DFT results

Crystal; Space group; Case; Functional; VBM depth below vacuum [eV]
ZrPd₂O₆ (112̄0); #162; thickness t = 10.2 Å; DFT-HSE06; 7.70